First-principles data

| Compound | Space group | Method | Result |
|---|---|---|---|
| Ba3Bi2MgO9 | P-3m1 | r2SCAN | interband ε2 at 0.5 eV 0.82; interband ε2 at 0.75 eV 1.3; interband ε2 at 1 eV 1.6; interband ε2 at 1.25 eV 1.6; interband ε2 at 1.5 eV 1.7; interband ε2 at 2 eV 1.8 |
| intermetallic CaLaAgSn | F-43m, no. 216 | r2SCAN | La 5d electron count per atom (filled states) 2.4; occupied La 5d band centre relative to EF -2.33 eV; La 4f electron count per atom (filled states) 0.2; occupied La 4f band centre relative to EF -1.45 eV; Ag 4d electron count per atom (filled states) 9.8; occupied Ag 4d band centre relative to EF -5.09 eV |